Simulation summary

r2SCAN with HSE06 band edges gives Al_Zn in Zn2Ge2As3P (space group C2, #5) (in the growth limit that most favours this defect) a formation energy (E_F = E_g/2) of 0.55 eV.

r2SCAN with HSE06 band edges predicts that Zr vacancy in Ba4Zr3TiO12 (space group I4mm) (site 2a at 0 0 0.25, in the growth that favours it most) (remark: By its imaginary polar vibration the perfect crystal would distort at 0 K, and these numbers are for the undistorted form) has a formation energy (E_F = E_g/2) of 2.30 eV.